rhombohedral LAO, cobalt on the aluminum site; hybrid DFT (HSE06) (remark: less sure for a partly filled d or f shell; r2SCAN misplaces the host's 4f levels; the host's gap may be too narrow; this method missed its lab check); trap level Et − Ev (+/0): 0.97 eV; trap depth Ec − Et (+/0): 4.51 eV; trap level Et − Ev (0/-): 2.59 eV; trap depth Ec − Et (0/-): 2.89 eV; trap level Et − Ev (-/2-): 5.17 eV; trap depth Ec − Et (-/2-): 0.31 eV
clean Rh(111), Si atom (bonded to 4 Br) of intact adsorbed SiBr4, areal coverage of 1.01 per square nanometer; r²SCAN ΔSCF on r²SCAN+rVV10 geometries (remark: its lab check passed, but had no case like this; at best metastable, as a reacted form is lower); EB(Si 2p3/2) (EF = 0, calibrated to one experimental line): 102.18 eV
monoclinic hafnia, lutetium on the hafnium site paired with titanium on the hafnium site, charge +1, spin 1, about C1 symmetry, nucleus: O with 2 Hf at 2.13 to 2.21 Å and 1 Lu at 2.30 Å, 5.09 Å from the atom with the most spin; hybrid DFT (HSE06); integrated p spin density inside the atomic PAW sphere: 0.643 electrons
interstitial H in amorphous In-Al-Zn oxide (In:Al:Zn = 3:1:2), 154-atom sample no. 4, Fermi level at the conduction band minimum, against ½H2; DFT (r2SCAN) (remark: a learned potential made the glass; the activation energy is too high, to judge by measurements on In-Ga-Zn oxides); E_form,min + E_mig (long-range), charge +1: 0.08 eV
SiHI₂ adsorbate on the Si termination of TaSi₂(101̄2) with an existing CH₃ adlayer (7.9 CH₃ nm⁻²), 1.53 nm² surface supercell; RPBE//rev-vdW-DF2 (remark: the same calculation in rev-vdW-DF2 missed its lab check on clean surfaces; the surface itself rearranges; the layer has a lower arrangement that the search missed); energy of formation from HI(g), SiH₄(g) and H₂(g): -0.27 eV
C in Fd-3m, Rh on C's site, charge 0, spin 1/2, about C3v symmetry, nucleus: C with 3 C at 1.49 Å and 1 Rh at 1.83 Å, with the most spin; hybrid DFT (HSE06); carbon-13 contact hyperfine coupling: 51.0 MHz; dipolar ¹³C hyperfine coupling constant T (A∥ = a_iso + 2T): 42.5 MHz; atomic spin population (Voronoi partitioning): 0.333 electrons; local s-channel spin population (PAW-sphere projection): 0.014 electrons; integrated p spin density inside the atomic PAW sphere: 0.221 electrons
diffusion of the O interstitial or interstitialcy along the Σ13 (31-40) twin boundary in WC-type TaN; DFT (r2SCAN) (remark: not checked against measurements); diffusion barrier along [0001]: 2.40 eV; diffusion barrier along [57̄20]: 6.88 eV; excess migration barrier over bulk for the easiest direction: -1.86 eV; migration barrier in the easiest direction minus the bulk's, plus the segregation energy: -5.55 eV
C dangling bond (backed by three Si) with added H near the interface of nitrided SiO2 on 4H-SiC(11-20), 4H-SiC side, 0.8 Å from interface no. 1; HISS (remark: one site in one model; a lower structure may be missing; the same calculation in HSE06 missed its lab check); energy gain on capture of a free H atom (positive if bound) without change of the charge state 0: 4.51 eV; hydrogen binding energy referenced to the isolated atom (εF = E_VBM of 4H-SiC, positive if favorable): 4.51 eV; binding energy relative to an isolated H atom with the Fermi level at midgap of 4H-SiC (positive = bound): 4.51 eV; energy gain on capture of a neutral H atom from vacuum (Fermi level at the 4H-SiC conduction-band minimum, positive if exothermic): 2.89 eV
α-cristobalite SiO₂(101) with a single-silanol density of 4.9 nm⁻², band of the symmetric C-H stretch of CH3 bonded to Si (3 modes per cell) at the reacting site before the step O-SiMe3* + SiH2Cl2 → O-SiH2Cl* + SiMe3Cl (earlier: SiMe3(NMe2) binds at O-H and loses NMe2 as HNMe2), 1.6 nm² supercell; DFT-PBEsol (remark: not checked against measurements; rough, from few k-points); in-plane IR intensity per cell (x + y): 6.8 km/mol
aqueous cleavage of the In-O bond of In(OH)2(H2O)-OZn(OH)(H2O)2 (a cluster model of an oxide of In, Ga, Zn or Sn, such as IGZO or ITO) by acid hydrolysis with H3O⁺, extra explicit H2O: 3, etchant: 1 mol/L, reaction type: hydrolysis; ωB97M-V/C-PCM//B3LYP-D4 (remark: this method missed its lab check; the change with temperature is unreliable; the metal has fewer neighbors than in many solids, so may react far more easily than its film; the metal may hold too few waters; ωB97M-V's barriers on metals are below measured ones; forms with a further bridge, which can be much lower, were left out); log10 of the Eyring rate constant per bond (s⁻¹) at 80 °C and 1 M etchant: 6.9; log10 of the Eyring rate constant per bond (s⁻¹) at 160 °C and 1 M etchant: 7.8
diamond cubic silicon in Fd3̄m, cubic, substitutional platinum dopant paired with an oxygen interstitial, spin-polarized, total moment 0 μB at charge state 0 and 1 μB at charge state -1; hybrid DFT (HSE06) (remark: such energies were too low in their lab check); photon energy of vertical emission on electron capture at charge 0, if radiative: 0.10 eV; vertical excitation energy from the defect level to the CBM, initial charge state -1: 0.33 eV; vertical photoluminescence energy for hole capture at charge -1: 0.81 eV; vertical hole photoionization energy of the defect in charge state 0: 1.04 eV
HfZrO4 in Pc, N on O's site, on the O site with 2 Hf + 1 Zr neighbours at a mean 2.11 Å, net spin 1 μB at charge 0 and 0 μB at charge -1, in a metastable form at charge -1; DD-r²SCAN (remark: one charge is never the lowest (negative U); such values missed their lab check); E(q = 0, Req of q = -1) − E(q = 0, Req of q = 0): 1.27 eV; mean number of phonons emitted (Huang–Rhys factor) on relaxing in charge state 0 from the charge -1 geometry: 35; effective phonon energy at charge 0, 0/-1 configuration coordinate: 32 meV; E(q = -1, Req of q = 0) − E(q = -1, Req of q = -1): 1.26 eV; mean number of phonons emitted (Huang–Rhys factor) on relaxing in charge state -1 from the charge 0 geometry: 33; effective phonon energy at charge -1, 0/-1 configuration coordinate: 33 meV
clean Ru(0001), loss peak (mostly the antisymmetric deformation of CH3 bonded to N) in the infrared difference spectrum (after less before, reacting groups only, field normal to the surface, 20 cm-1 line width) of the step NMe2* → NMe* + CH3* (earlier: NMe2 is adsorbed alone), 1.0 nm² supercell; r²SCAN+rVV10 (remark: not checked against measurements; the product may have lower forms); magnitude of the negative IR difference peak per cell, as the intensity of one line of equal height: 4.2 km/mol
GaAs (gallium arsenide) in F4̄3m, cubic, substitutional N on the As site at the Ga-core 30° Shockley partial, Burgers vector 1/6⟨112⟩, line along ⟨110⟩, glide plane (111), core structure: glide set, with its core atoms paired along the line, one defect per 16.0 Å of line; DFT (r2SCAN) (remark: this method missed its lab check in Si); dislocation binding energy for a Fermi level 0.18 eV above the valence band maximum, positive if attractive: 0.51 eV; dislocation binding energy for a Fermi level 0.88 eV above the valence band maximum, positive if attractive: 0.44 eV
NiAl in Pm-3m, Ru-O pair (Ru on Ni's site and O off-centre on a vacant Ni site), CsCl type structure, 108-site supercell, 3.37 Å apart, on lattice sites 4.05 Å apart, sharing 3 host neighbours, O beside 4 Al and 1 Ni; DFT (r2SCAN) (remark: not checked against measurements; may include binding to the vacancy beside O); binding energy (positive for attraction): 0.089 eV
bcc Mo Σ19 (116)[11̄0] symmetric tilt grain boundary containing Hf, solute swapped for a Mo atom 3.1 Å from the plane of the boundary, one per 0.61 nm² of boundary area; DFT (r2SCAN) (remark: this method missed its lab check); E_seg vs. substitutional solute in bulk Mo (E_seg < 0: segregation favored): -0.18 eV